1. rhombohedral Ni3Si2Te4 in R-3m: r2SCAN+rVV10 occupied Ni d-band center -3.01 eV
2. cubic Ni3SnB (nickel tin boride) in Pm-3m: DFT (r2SCAN) occupied Ni d-band center -2.41 eV
3. orthorhombic NiGeTe in Pca21: r2SCAN+rVV10 occupied Ni d-band center -2.20 eV